Simulation summary

We ran DFT (r2SCAN) on BeSiBN3 (Cc, No. 9) and found that its formation energy from the elements is -1.27 eV/atom.
We ran DFT (PBE) on Y2CoZn (Fm-3m) and found that its formation energy from the elements is -0.23 eV/atom.
When the cesium sodium cobalt iodide Cs2NaCoI6 (Fm-3m, No. 225) is calculated with DFT (r2SCAN), the formation energy from the elements is -1.03 eV/atom.
We ran hybrid DFT (HSE06) on the dysprosium cobalt technetium oxide Dy2CoTcO6 (P21/c, No. 14) and found that its formation energy from the elements is -2.63 eV/atom.
When the rubidium lutetium chloride Rb3LuCl6 (R-3c, No. 167) is calculated with DFT (PBE), the formation energy from the elements is -2.17 eV/atom.
When CaBiS2I (C2/m) is calculated with vdW-DF-cx, the formation energy from the elements is -1.16 eV/atom.
When KAlSiO4 (P63) is calculated with DFT (r2SCAN), the formation energy from the elements is -3.02 eV/atom. Measurements on KAlSiO4 (kaliophilite) find a formation enthalpy of -2121.9 kJ/mol, or -3.1418 eV/atom (298.15 K).
When Sr2OsVO6 (C2/m) is calculated with r²SCAN+U, the formation energy from the elements is -2.54 eV/atom.
When the lithium manganese fluoride LiMnF3 (P1, No. 1) is calculated with DFT (r2SCAN), the formation energy from the elements is -2.97 eV/atom.
We ran DFT (PBE) on FeB-type TiSi (Pnma, No. 62) and found that its formation energy from the elements is -0.77 eV/atom. When it is measured, the formation enthalpy is -39.2 kcal/mol (orthorhombic).
We ran DFT (r2SCAN) on FeAu(CN)3 (Cm, No. 8) and found that its formation energy from the elements is 0.35 eV/atom.
We ran r²SCAN+U+rVV10 on the rubidium manganese chloride Rb2MnCl5 (Cmcm, No. 63) and found that its formation energy from the elements is -1.81 eV/atom.
When the cesium chromium sulfide Cs6Cr5S8 (Cm, No. 8) is calculated with DFT (r2SCAN), the formation energy from the elements is -1.10 eV/atom.
When ClF5 (Pnma, No. 62) is calculated with DFT (r2SCAN), the formation energy from the elements is -0.67 eV/atom.
When fergusonite NdNbO4 is calculated with DFT (r2SCAN), the formation energy from the elements is -3.40 eV/atom.
We ran DFT (r2SCAN) on the Ti-Ta-Cu compound TiTaCu (P4/nmm, No. 129) and found that its formation energy from the elements is -0.06 eV/atom.
When BaInO2Cl (P-6m2, No. 187) is calculated with DFT (r2SCAN), the formation energy from the elements is -1.92 eV/atom.
We ran r²SCAN+rVV10 on Bi4Te3Se3 (Pmn21) (no spin) and found that its formation energy from the elements is -0.31 eV/atom.
When ReMn6Ir6 (I4/mmm) is calculated with DFT (r2SCAN), the formation energy from the elements is -0.41 eV/atom.
We ran DFT (r2SCAN) on LuAl(BO3)2 (C2) and found that its formation energy from the elements is -3.09 eV/atom.
When TeS5 (C2, No. 5) is calculated with r²SCAN+rVV10, the formation energy from the elements is 0.05 eV/atom.
We ran r²SCAN+D4 on S18Cl2 (C2, No. 5) and found that its formation energy from the elements is -0.03 eV/atom.
We ran r²SCAN+rVV10 on Li2Al2SeSCl4 (C2) and found that its formation energy from the elements is -1.71 eV/atom.
We ran DFT (r2SCAN) on the Gd-Mg-Ir compound GdMgIr4 (F-43m, No. 216) and found that its formation energy from the elements is -0.56 eV/atom.
We ran DFT (r2SCAN) on CoMnSi2N4 (I-4, No. 82) and found that its formation energy from the elements is -0.88 eV/atom.
We ran DFT (r2SCAN) on the Cs-Pd-Bi compound Cs2PdBi2 (Cmcm, No. 63) and found that its formation energy from the elements is -0.51 eV/atom.
We ran r²SCAN+U on Cs3NiO2(O2)2 (P-1) and found that its formation energy from the elements is -1.09 eV/atom.
When the Sr-Hg-Bi compound SrHg2Bi (Cmcm, No. 63) is calculated with DFT (r2SCAN), the formation energy from the elements is -0.50 eV/atom.
We ran DFT (r2SCAN) on the potassium manganese sulfide K2Mn3S4 (Cm, No. 8) and found that its formation energy from the elements is -1.28 eV/atom.
When Mg4Mn2GeO8 (I4/mmm, No. 139) is calculated with DFT (r2SCAN), the formation energy from the elements is -2.45 eV/atom.
We ran r²SCAN+U+rVV10 on V2Br5Cl (Cm) and found that its formation energy from the elements is -1.12 eV/atom.
When the zirconium nickel arsenide ZrNi4As2 (P42/mnm, No. 136) is calculated with DFT (r2SCAN), the formation energy from the elements is -0.57 eV/atom.